Simulation summary

Within DFT-PBEsol, monoclinic LiNi4Sb (C2/m) is found to have a V/N of 11.9 Å^3/atom.
cubic HgBe3Te4 (P-43m) ((110) in-plane biaxial strain of +3%) was studied in DFT (r2SCAN), where its theoretical E_g equals 1.12 eV.
tetragonal Sn2PtBaSi (I4mm) was studied in DFT (r2SCAN), where its crystallographic density D_x equals 8.128 g/cm3, its nearest-neighbor distance averaged over all atoms equals 2.732 Å, its cell length a equals 4.764 Å, its c equals 10.77 Å, its mean nearest-neighbour (NN) separation for tin equals 2.725 Å and its mean nearest-neighbour (NN) separation for silicon equals 2.360 Å.
Within DFT (r2SCAN), rhombohedral AgCa2LiBr6 (R3) (remark: without LO-TO splitting) is found to have a maximum zone-center phonon frequency (no LO-TO splitting) of 228 cm^-1.
rhombohedral WCdCa2O6 (R3) was studied in DFT-PBEsol, where its theoretical E_g^dir equals 3.264 eV.
Within PET-OMAD-S+D3(BJ) (machine-learned potential), Zn5Se2Te3 (R3m) is found to have a C44 of 21.63 GPa, a Poisson's ratio (Voigt–Reuss–Hill average) of 0.316, a v_L (polycrystal) of 3.972 km s⁻¹, a transverse wave speed c_T in a polycrystalline solid of 2.061 km s⁻¹ and a θ_D from elastic constants of 235.4 K.
rhombohedral Mo6Nb (R-3m) was studied in DFT-PBEsol, where its theoretical E_g equals 0.00 eV.
PdP2O6 (Pmna) (+3% uniaxial strain along [100], other dimensions held) was studied in DFT (r2SCAN) (remark: without LO-TO splitting), where its maximum zone-center phonon frequency (no LO-TO splitting) equals 1185 cm^-1.